{"formula": "LaTiO (lanthanum titanium oxide)", "sg": "No. 129", "xc": "rVV10", "formation energy [eV/atom]": -1.89}
{"formula": "LaZn2Ge2", "sg": "C2/m", "xc": "rVV10", "remark": "doubtful: it includes the strain energy of another functional's geometry", "formation energy [eV/atom]": -0.41}
{"formula": "Lu2In", "sg": "P63/mmc", "xc": "r²SCAN", "formation energy [eV/atom]": -0.43}
{"formula": "Al₇As₃P₂Sb₂", "sg": "No. 160", "xc": "r²SCAN", "formation energy [eV/atom]": -0.51}
{"formula": "La-Sc-Pt compound LaScPt₂", "sg": "No. 38", "xc": "r²SCAN", "formation energy [eV/atom]": -1.21}
{"formula": "TbY₂Si₆ (terbium yttrium silicide)", "sg": "No. 166", "xc": "PBEsol", "remark": "not the ground state", "formation energy [eV/atom]": -0.65}
{"formula": "Zr-Ti-Rh compound Zr₂TiRh₉", "sg": "No. 164", "xc": "GAM", "formation energy [eV/atom]": -0.59}
{"formula": "HNSr", "sg": "No. 107", "xc": "OFR2", "formation energy [eV/atom]": -0.77}
{"formula": "OsPdSb (osmium palladium antimonide)", "sg": "No. 216", "xc": "r2SCAN-L", "formation energy [eV/atom]": 0.28}
{"formula": "CaAl₂P₂ (calcium aluminum phosphide)", "sg": "No. 166", "xc": "r²SCAN", "formation energy [eV/atom]": -0.88}
{"formula": "WCuAl", "sg": "P3112", "xc": "SevenNet-l3i5 (machine-learned potential)", "formation energy [eV/atom]": 0.05}
{"formula": "CaO₈TeZr₂", "sg": "No. 65", "xc": "r2SCAN+rVV10", "formation energy [eV/atom]": -2.85}